DFT-PBEsol run on orthorhombic Ca1 Mn1 O1 S1 (space group No. 36), neutral interstitial hydrogen, calculated in a cell of 32 atoms (remark: not the ground state) finished: net spin moment of the cell = 39 μB, largest spin moment on one atom = 3.881 μB
DFT-r2SCAN run on rhombohedral Au1 Cr1 Te2(10-10) surface (space group No. 166), slab thickness = 10.3 Å finished: density of states within about 0.2 eV of the Fermi level = 0.204 states/eV per atom, spin polarisation near the Fermi level = 68.32 %, largest spin moment on one atom = 3.884 μB
DFT-HSE06 run on monoclinic Cd3 Mg4 Te8 Zn1 (space group No. 5) finished: formation energy = -0.81 eV/atom
DFT (LDA) run on tetragonal Cu1 Sb2 Ti5 (space group No. 140) finished: density of states within about 0.4 eV of the Fermi level = 1.216 states/eV per atom
DFT-HSE06 run on rhombohedral Eu1 Rb1 S2 (space group No. 166), substitutional arsenic on the sulfur site, on 1 of 14 sublattice sites finished: net spin moment of the cell = 41 μB, largest spin moment on one atom = 6.285 μB
TASK run on tetragonal La4 Sn3 Y1 (space group No. 140) finished: density of states within about 0.4 eV of the Fermi level = 0.825 states/eV per atom
DFT-r2SCAN run on rhombohedral In1 S1 Ti2 (space group No. 166), substitutional bromine on the sulfur site, 25% Br doping finished: lattice constant a = 3.456 Å, lattice constant c = 21.28 Å, mean distance from the doped site to its 6 nearest neighbours = 2.528 Å, change in volume per atom = 3.177 %
DFT-r2SCAN run on monoclinic Cs1 S2 V1(100) surface (space group No. 15), slab thickness = 10.2 Å finished: net magnetic moment = 0.20 μB/atom
DD-RSH-CAM run on Mg6NiO8 (space group Fm-3m), neutral Mg interstitial, 30-atom cell finished: theoretical gap between filled and empty levels = 3.278 eV, net spin moment of the cell = 2 μB, largest spin moment on one atom = 1.339 μB
DFT-HSE06 run on Pb4S3Se (space group Fmm2), neutral Pb interstitial, 32-atom cell finished: theoretical widest gap near the Fermi level = 0.362 eV, theoretical gap between filled and empty levels = 0.362 eV
HSE03 run on orthorhombic Cu1 Hf6 Zn5(001) surface (space group No. 71), slab thickness = 6.9 Å finished: theoretical band gap = 0.00 eV
r2SCAN+D3(BJ)-ATM run on Sc3P2 (space group Pnma), (010) surface, 5.6 Å film finished: work function = 3.48 eV
PET-OMat-S (machine-learned potential) run on LaYPt4Ni6 (space group Immm) finished: bulk modulus = 152 GPa
DFT (LDA) run on A15 Ta3Au (space group No. 223), substitutional niobium on the gold site, on 1 of 8 sublattice sites (remark: doubtful: it includes the strain energy of another functional's geometry) finished: substitution energy = -0.30 eV
DFT (LDA) run on Pd6Te5S (space group R32) finished: density of states within about 0.4 eV of the Fermi level = 0.540 states/eV per atom
DFT-r2SCAN run on tetragonal Mo1 Si1 (space group No. 129), neutral interstitial hydrogen, calculated in a cell of 32 atoms finished: largest shift of a host atom = 0.062 Å
PET-MAD-S 1.6 (machine-learned potential) run on monoclinic Pd2 Sn3 Sr3(010) surface (space group No. 12), slab thickness = 9.3 Å finished: surface energy = 0.99 J/m2
DFT-PBEsol run on tetragonal Ba2 Hf1 Se4 (space group No. 139) finished: bulk modulus = 53 GPa
DFT-r2SCAN run on orthorhombic Ag1 Mg1 Sr1 (space group No. 69) finished: density of states within about 0.4 eV of the Fermi level = 0.571 states/eV per atom
PBEsol+DMFT run on orthorhombic Rh1 Ti3(001) surface (space group No. 63), slab thickness = 8.8 Å finished: largest lasting moment of a d shell in the paramagnet = 0.315 μB, largest instantaneous moment of a d shell = 1.722 μB, mass enhancement of the quasiparticles = 1.242
N12 run on V3Ni (space group Pm-3n) finished: density of states within about 0.4 eV of the Fermi level = 1.389 states/eV per atom
DFT-HSE06 run on orthorhombic Cu1 K2 S4 V1(100) surface (space group No. 70), slab thickness = 6.7 Å (remark: doubtful) finished: ionization energy = 4.17 eV
DFT (LDA) run on ScGaN2 (space group R-3m), neutral Ga-on-Sc antisite, 28-atom cell, from the pure elements (remark: doubtful: it includes the strain energy of another functional's geometry) finished: formation energy = 4.12 eV
DFT-r2SCAN run on monoclinic tantalum dioxide(010) surface (space group No. 14), slab thickness = 7.2 Å finished: surface energy = 1.32 J/m2
EAM (force field) run on monoclinic Ag2 Cu5 Ni1 (space group No. 8) finished: volume = 13.4 Å³/atom
DFT-r2SCAN run on orthorhombic Co2 Cr1(001) surface (space group No. 63), slab thickness = 3.9 Å (remark: doubtful) finished: density of states within about 0.2 eV of the Fermi level = 0.951 states/eV per atom, spin polarisation near the Fermi level = 43.63 %, largest spin moment on one atom = 2.904 μB
DFT-r2SCAN run on rhombohedral Ca4 Ir1 O6 (space group No. 167), substitutional silver on the iridium site, on 1 of 4 sublattice sites finished: substitution energy = 2.95 eV
SCAN+rVV10 run on tetragonal Ag1 Al7 La2 (space group No. 99), substitutional lead on the aluminum site (site 4 of 5), on 1 of 28 sublattice sites (remark: doubtful: it includes the strain energy of another functional's geometry) finished: substitution energy = 0.69 eV
MACE-MPA-0 (machine-learned potential) run on monoclinic Ca1 Cs2 Se2 (space group No. 15), neutral vacant cesium site, 30-atom cell, μi = μi(pure element) finished: formation energy = 1.39 eV
DFT-r2SCAN run on trigonal Co8 Fe1 Ni3 (space group No. 162) finished: density of states within about 0.4 eV of the Fermi level = 0.792 states/eV per atom, spin polarisation near the Fermi level = -63.25 %, largest spin moment on one atom = 2.831 μB
r2SCAN+D3(BJ)-ATM run on double perovskite CaHe2ZrF6 finished: volume = 15.5 Å³/atom
DFT-PBEsol run on rhombohedral Al5 Ni1 Ti1 (space group No. 160), substitutional cadmium on the aluminum site (site 5 of 5), on 1 of 20 sublattice sites finished: substitution energy = 0.74 eV